Computed values

transition-state theory on r2SCAN+rVV10 (no better than guessing on published processes) gives the initial uptake of HfCl4 after the inhibitor butanal (100 Pa; a layer with a one-molecule gap in each cell wherever it stays) on bare Mo(110) surface relative to amorphous SiO2 with 4.1 OH nm⁻² (precursor at 10 Pa) (remark: this method missed its lab check on sticking probabilities; first steps on ideal surfaces, not a film's selectivity; one patch of a glass that a learned potential made; the limits are for a further step that takes 1 s or no time; the slab has a lower form; this approach missed its lab check on selectivity; uptake on Mo(110) may be too high) a lower bound on the uptake rate on Mo(110) relative to that on SiO2 at 150 °C, as log10 of -10.7, a lower bound on the uptake rate on Mo(110) relative to that on SiO2 at 250 °C, as log10 of -11.9, a lower bound on the uptake rate on Mo(110) relative to that on SiO2 at 350 °C, as log10 of -12.7, an upper bound on log10 of the uptake-rate ratio, Mo(110) to SiO2, at 150 °C of -7.7, an upper bound on log10 of the uptake-rate ratio, Mo(110) to SiO2, at 250 °C of -7.0 and an upper bound on log10 of the uptake-rate ratio, Mo(110) to SiO2, at 350 °C of -6.5.